dehydrated amorphous SiO₂ with strained, exposed Si sites and 1.4 free OH/nm², F atom (in F3Si; bonded to Si; one of 3 alike) of reacted SiF4 (split into F3Si (on O) and F (on Si)), adsorbate coverage of 0.69 per nm² / HSE06 ΔSCF on r2SCAN+rVV10 geometries (remark: its lab check passed, but had no case like this; one small patch, and a learned potential made the glass; the surface is metastable, as it has a lower form; other products may be lower) / F 1s core-electron binding energy (CEBE) from the adsorbate-free substrate's vacuum level on a scale anchored to one measured line: 693.24 eV
amorphous HfO₂ bearing 6.7 OH groups per square nanometer, F atom (bonded to Mo, and to Hf of the surface) of intact adsorbed MoF6, adsorbate coverage of 0.84 per nm² / HSE06 ΔSCF on r2SCAN+rVV10 geometries (remark: its lab check passed, but had no case like this; one small patch, and a learned potential made the glass; partly dissociated, with a bond stretched by over 18%; a bond of the surface opens) / F 1s core-electron binding energy (CEBE) from the adsorbate-free substrate's vacuum level on a scale anchored to one measured line: 689.08 eV